Calculated properties

## c-In₂O₃, Cu_In center, In site in a shell of 6 O, mean radius 2.18 Å, charge states 0 and -1 with net moments of 2 μB and 1 μB respectively, the -1 state being metastable
HISS results
remark: the host also self-traps holes; such barriers missed their lab check, and real ones can be far lower
hole capture barrier Eb (classical, CCD, initial charge state q = -1): 0.19 eV
Marcus-theory energy barrier to hole capture, initial charge -1: 0.12 eV

## bare W(110) surface, Mo(CO)6 adsorbed on a full inhibitor layer of pyrrole (bound by pyrrole → C4H4N* + ½ H2; 4.7 per nm²), 1.48 nm² supercell, gas pressure 10 Pa
transition-state theory on optB88-vdW//r2SCAN+rVV10 results
remark: not checked against measurements; with estimated vibrations
log10 of the equilibrium site occupancy (fraction of sites) by the intact molecule at 250 °C, neglecting reactions: -5.7

## amorphous Al₂O₃ surface bearing 7.2 OH groups per nm², reaction O-H* + MoCl5 → O-MoCl4* + HCl at a full inhibitor layer of acetylacetone (enol) (bound by Hacac + OH* → C5H7O2* + H2O; 3.6 per nm²), less one molecule per cell,, surface cell area 1.11 nm²
r2SCAN+rVV10 results
remark: not checked against measurements; one patch of a glass that a learned potential made; the slab has a lower form; the top may be a constrained point on the way into the layer
transition-state energy relative to the separated reactants: -0.35 eV
ΔETS = ETS(with inhibitor) − ETS(without inhibitor), best site on each surface: 0.96 eV

## bare RuAl(110) surface, Ru atom (bonded to 7 C, and to 2 Al of the surface) of intact adsorbed tricarbonyl(2,3-dimethylbutadiene)ruthenium, adsorbate coverage of 1.00 per nm²
RPBE ΔSCF on r2SCAN+rVV10 geometries results
remark: its lab check passed, but had no case like this; at best metastable, as a reacted form is lower; less sure for a transition metal in a compound
ruthenium 3d5/2 core-electron binding energy shift (ΔCEBE) from the same level in the substrate: 1.56 eV

## Pca2₁ HfO₂ with 3.12% V on cation sites and 1.56% N on anion sites, cell and ions relaxed to zero stress, single Hf₃₁VO₆₃N SQS cell
DFT-LDA results
remark: not checked against measurements
Hill-averaged bulk modulus: 225 GPa
Hill-averaged shear modulus: 116 GPa

## CHNH₂(ads) → CNH₂(ads) + H(ads) on IrAl(110) with mixed Al/Ir termination
optB88-vdW//rev-vdW-DF2 results
remark: the same calculation in rev-vdW-DF2 missed its lab check
intrinsic activation energy of the surface step, from the adsorbed reactant: 1.03 eV

## gas-phase ligand exchange between TiF₄ and AlH₃ to form TiHF₃ and AlH₂F
CCSD(T)//ωB97X-D3(BJ) results
remark: not checked against measurements
reaction enthalpy ΔHr (298 K): 3.2 kJ mol⁻¹

## the Σ3 (112)[1-10] symmetric tilt grain boundary in L12 Al3Sc
RPBE results
remark: not checked against measurements; the cut leaves faces that lie above the crystal's plain ones
W_sep (work of separation): 2.04 J/m2

## θ-CuAl₂(001) slab with one Mg atom substituted at the Cu site 1.0 Å below its Al-terminated surface
r2SCAN+rVV10 on rescaled rev-vdW-DF2 geometries results
remark: the same calculation in rev-vdW-DF2 missed its lab check on pure metals
Mg_Cu defect formation energy with chemical potentials from solid Mg and solid Cu: 1.27 eV
seg. energy (ref. like site at depth 3.5 Å, negative favors this site): -0.65 eV

## free-standing (110) slab of tetragonal (P42/nmc) Hf₀.₅Zr₀.₅O₂ with 6 cation layers, indexed on a 3.6 × 3.6 × 5.2 Å cell, Hf and Zr in alternate planes, 1×2 cell, bare, held to its symmetry
PBEsol on r2SCAN+rVV10 geometries results
remark: not checked against measurements
relative energy of the parent bulk polymorph, referenced to bulk monoclinic P21/c: 106.6 meV per cation

## perovskite SrZrO₃:Ca (4 Ca_Sr per 8 f.u.), unstressed Pm structure, one quasi-random configuration, a ≤ b ≤ c in pseudocubic notation
GGA-PBEsol results
remark: not checked against measurements; the perovskite cell's tilts and polarity may come from its cation order; includes local shifts around the defects
mean polar displacement Δ_Zr along a: 0.000 angstrom
mean polar off-centring of zirconium along the b axis: 0.006 angstrom
average polar displacement of Zr along c: 0.007 angstrom

## clean monoclinic ZrO₂(1̄11) slab, surface Zr atom (bonded to 6 O and 2 H, and to B of the adsorbate; 1.3 Å below the adsorbate-free surface's top heavy atom) beside reacted B2H6 (rearranged), adsorbate coverage of 0.75 per nm²
r2SCAN ΔSCF on r2SCAN+rVV10 geometries results
remark: its lab check passed, but had no case like this; other products may be lower; less sure for a transition metal in a compound
zirconium 3d5/2 core-electron binding energy shift (ΔCEBE) from the same level in the substrate: 0.07 eV
initial-state contribution to the Zr 3d5/2 core-level shift relative to the substrate peak: 0.05 eV
final-state component of the Zr 3d5/2 CLS (referenced to the substrate line): 0.02 eV